First-principles data

PBEsol predicts that In2Se3S2 (space group Cm) has a GH of 16.65 GPa, a Young's modulus (Voigt–Reuss–Hill average) of 40.55 GPa, a Hill-averaged Poisson ratio of 0.218, a longitudinal sound speed in the polycrystalline material of 3.039 km/s and a transverse acoustic velocity vT in polycrystalline form of 1.826 km/s.
EAM (force field) gives CuZrMg2 (space group P4/mmm) a GH of 31.59 GPa, a Young's modulus (Voigt–Reuss–Hill average) of 85.55 GPa, a structural energy difference relative to the I4/mmm form of 124.3 meV per atom, a Hill-averaged Poisson ratio of 0.354, a longitudinal sound speed in the polycrystalline material of 5.635 km/s and a transverse acoustic velocity vT in polycrystalline form of 2.680 km/s.
LDA gives AgNCO (space group Cmcm) a GH of 6.57 GPa, a Young's modulus (Voigt–Reuss–Hill average) of 18.61 GPa and a Hill-averaged Poisson ratio of 0.416.
MACE-MPA-0 (machine-learned potential) gives TaCs3O4 (space group I-42m) a GH of 6.31 GPa, a Young's modulus (Voigt–Reuss–Hill average) of 17.48 GPa, a C11 of 31.67 GPa, a C12 of 19.14 GPa, a C13 of 22.51 GPa and a C33 of 36.35 GPa.